Simulation summary

With r2SCAN, we obtain for OsRuRe14 (space group P3m1) a formation energy of 0.0 eV per atom.
With HSE06, we obtain for CdHgMgCs2Te4 (space group I222) a calculated direct gap E_g^dir of 2.35 eV and a calculated E_g (with SOC) of 2.12 eV.
Calculations on the (0 0 1) surface of TiTe3 (space group P2_1/m) with r2SCAN+rVV10 yield a workfunction of 4.8 eV.
With the bands' velocities (r2SCAN, with PBEsol's spin-orbit correction), we obtain for ZrTaB4 (space group Immm) a ħω_p (r2SCAN, incl. any SOC correction) of 7.12 eV.
With r2SCAN, we obtain for the (0001) surface of CsB2C12 (space group P6/m) a workfunction of 2.2 eV.
Calculations on PtSiS (space group P2_13) (start: r²SCAN) with GW (G₀W₀@r2SCAN) yield a calculated band gap E_g of 2.0 eV.
Calculations on Al14Zn3Ta2Ge (space group R-3m) with r2SCAN yield a ratio of the two largest principal plasma energies (smaller/larger) of 1, a total solar absorptance of a smooth, flat surface of 16 %, a visible light transmittance of a film 10 nm thick of 11 %, a negative of the ratio of the real to the imaginary part of the permittivity at 633 nm of 1.34, a R(633 nm) of 84 % and a polarised reflectance contrast ΔR at 633 nm of 4 points.
Calculations on Ga4AlAs5 (space group I-4) with r2SCAN yield a ρ of 4.96 g/cm3, an energy above the lowest-energy combination of other phases of 2 meV atom⁻¹ and a cohesion energy of 3.42 eV per atom.
With r2SCAN, we obtain for CaBiO3 (space group R3) a ρ of 6.60 g/cm3 and a cohesion energy of 4.57 eV per atom.
With r2SCAN+rVV10, we obtain for Mg2Te13 (space group C2) an atomic volume of 33 Å³ per atom.
Calculations on AuIn4Te2 (space group P-3m1) with r2SCAN+rVV10 yield a ρ of 7.63 g/cm3, a cohesion energy of 3.00 eV per atom and an electronic density of states at the Fermi level N(E_F) of 0.451 per eV per atom.
Calculations on the (2 1 1) surface of Ba2SbO4 (space group I4/mmm) with PBEsol yield an E_surf of 0.2 J/m^2.